[r2SCAN+rVV10] TlAg₂InCl₆ (space group R3, No. 146): convex hull distance ΔE_hull = 36 meV atom⁻¹, cohesion energy = 3.00 eV atom⁻¹, ρ_calc = 4.80 g cm⁻³, formation enthalpy with spin-orbit coupling = -1.056 eV atom⁻¹
[GW (G₀W₀@r2SCAN)] BiMgO₃ (space group P2₁/c, No. 14): theoretical minimum direct band gap = 3.03 eV, QP renormalization factor Z_VBM = 0.74, quasiparticle weight at the conduction band minimum = 0.77, theoretical band gap with SOC = 2.50 eV, theoretical SOC-corrected minimum direct gap = 2.94 eV